{"compound": "AuBi₂K₅", "space_group": "R-3m", "method": "PBEsol", "remark": "without LO-TO splitting", "highest phonon wavenumber at q = 0 (without LO–TO splitting) [cm⁻¹]": 146}